orthorhombic Hf2TiN2O3 (Amm2, #38), neutral V_Hf defect (site 1 of 3), 48-atom cell, chemical potentials of the pure elements / HSE06 hybrid DFT (remark: doubtful: two programs disagree under PBEsol) / energy of formation: 13.24 eV
rhombohedral V2Mn3CoSi2 (R3m, #160), neutral vanadium-on-cobalt antisite defect, 32-atom cell, chemical potentials of the pure elements / DFT (PBEsol) / energy of formation: 0.83 eV
tetragonal Ba2PdAg3Sb4 (P-4m2, #115), neutral H_i defect, 30-atom cell, chemical potentials of the pure elements / PET-OMAD-S (machine-learned potential) / energy of formation: 0.01 eV
hexagonal FeNi2 (P-62m, #189), neutral H_i defect, 27-atom simulation cell, Fe-rich chemical potentials / BEEF-vdW (remark: doubtful: it includes the strain energy of another functional's geometry) / energy of formation: 0.40 eV
cubic YZrMo4 (F-43m, #216), neutral Y_Zr defect, 24-atom cell, chemical potentials of the pure elements / r²SCAN+D3(BJ)-ATM / energy of formation: 0.83 eV
monoclinic Mg3MoN4 (C2/m, #12), neutral V_N defect (site 2 of 3), 48-atom cell, chemical potentials of the pure elements / PET-OMat-S (machine-learned potential) / energy of formation: 2.79 eV
tetragonal Rb2ReFCl5 (I4mm, #107), neutral V_F defect, 36-atom cell, chemical potentials of the pure elements / DFT (PBEsol) / energy of formation: 4.55 eV
ScIn2Al2N5 (Cm), neutral Al vacancy (site 2 of 2), 30-atom cell, from the pure elements / SOGGA (remark: doubtful: it includes the strain energy of another functional's geometry) / energy of formation: 7.12 eV